First-principles data

We ran DFT-HSE06 on Mg replacing Al complexed with Ca replacing Al in wurtzite AlN [P63mc] (charge 0, spin 1, about Cs symmetry, nucleus: Al with 4 N at 1.83 to 1.92 Å, 1.92 Å from the atom with the most spin, mean of 2 alike) (remark: the ground state is unsure; the isotropic part lacks core polarization) and found that its ²⁷Al isotropic hyperfine coupling constant is -13.4 MHz and its ²⁷Al anisotropic hyperfine constant b (A∥ = a + 2b) is 0.41 MHz.